DFT results

TiAgCuAl in P4mm, tetragonal, neutral Cu on the Ti site (CuTi), 32-atom cell, from the pure elements by MACE-MPA-0 (machine-learned potential) → formation energy 0.81 eV
Sn3Te4 in R-3m, rhombohedral, neutral Ne at an interstitial site (Ne_i), 28-atom cell, Sn-rich by vdW-DF2 → formation energy 0.44 eV
TiPt9Pd2 in P4/mmm, In substituting for Pd, 1 in 4 by LDA (remark: doubtful: it includes the strain energy of another functional's geometry) → substitutional energy -1.20 eV
Sb4S2SeTe3 in P1, triclinic, Cl on the Se site (ClSe), 1 in 4 by rVV10 (remark: doubtful) → substitutional energy -0.71 eV
In2F3(010) slab in C2/m, monoclinic, 4.3 Å film by PBEsol → surface energy per unit area 0.26 J/m^2
SrLa2SnO6 in R-3, rhombohedral, K on the Sr site (KSr), 1 in 4 by PBEsol → computed largest energy gap near the Fermi level 3.725 eV, computed occupied-unoccupied gap 0.000 eV
NaBaIrH6 in F-43m, cubic, Ru on the Ir site (RuIr), 1 in 4 by SCAN0 (remark: doubtful: the run may have ended in a false, metastable or unconverged electronic or spin state) → computed largest energy gap near the Fermi level 3.725 eV, computed occupied-unoccupied gap 3.725 eV
Y3PSb2 in I4/mmm, tetragonal by MACE-MPA-0 (machine-learned potential) → volume per atom 27.6 Å³ per atom
YClBr2 in C2/m, monoclinic, two-dimensional crystal, 5 layers by r2SCAN+D3(BJ) → cleavage energy Ecl 0.16 J/m^2
Co7Si in Fm-3m, cubic, Al on the Si site (AlSi), 1 in 4 by PBEsol+DMFT → maximum PM-phase persistent d-shell moment 0.597 μ_B, largest unscreened (instantaneous) d-shell local moment 1.574 μ_B
Ta4CoP in I422, As substituting for P, 1 in 4 by r2SCAN+SOC → DOS near EF (about ±0.4 eV) 0.566 states/eV per atom
Sr9YAg4Zn2 in P1, close pair by r2SCAN → DOS near EF (about ±0.4 eV) 0.815 states/eV per atom
BaInAs(001) slab in Pnma, orthorhombic, 9.5 Å film by LDA → vacuum work function 3.66 eV
ditungsten boride (W2B) in I4/mcm, tetragonal, Fe on the W site (FeW), 25% Fe by PBEsol+DMFT → maximum PM-phase persistent d-shell moment 0.641 μ_B, largest unscreened (instantaneous) d-shell local moment 1.907 μ_B
In2Ga3PAs4 in Imm2, orthorhombic by LDA (remark: doubtful: it includes the strain energy of another functional's geometry) → formation energy -0.28 eV per atom
Ge7Si5 in Pm, monoclinic, neutral Ge vacancy (VGe) (site 1 of 7), 24-atom cell, Ge-rich by PET-MAD-S 1.6 (machine-learned potential) → formation energy 3.24 eV
RbK5P2 in P3m1 by PET-OMAD-S (machine-learned potential) → C44 5.31 GPa, isotropic Poisson ratio (VRH) 0.305, vL (polycrystal) 3.273 km/s, polycrystalline shear wave velocity 1.733 km/s, Debye temperature from elastic wave velocities 176.4 K
Cr4AuGaC2 in P-6m2, hexagonal, B on the C site (BC), 1 in 8 by HSE06 → net spin magnetic moment per cell 40.58 μ_B, highest spin magnetic moment among all atomic sites 2.752 μ_B
MgCu2In in Fm-3m, cubic by r2SCAN → lattice constant a 6.296 Å, crystallographic density Dx 7.085 g/cm^3, mean nearest-neighbour distance 2.726 Å, shortest interatomic distance d_min 2.726 Å
SrMgGaGe2 in I-4m2, tetragonal by PBEsol → DOS near EF (about ±0.4 eV) 0.338 states/eV per atom
theta-TaN in P-6m2, (11-20) surface, 5.9 Å film by PBEsol → DOS near EF (about ±0.2 eV) 0.561 states/eV per atom
Fe3Pt(100) slab in I4/mmm, tetragonal, 7.3 Å film by r2SCAN → computed band gap 0.00 eV
Hf2NbTe2 in I4/mmm, tetragonal, two-dimensional crystal, 1 layer by r2SCAN+D3(BJ) (remark: doubtful) → cleavage energy Ecl 0.56 J/m^2
NbNi5 in F-43m, cubic, vanadium on the Nb site, 1 in 4 by optB88-vdW → DOS near EF (about ±0.4 eV) 0.981 states/eV per atom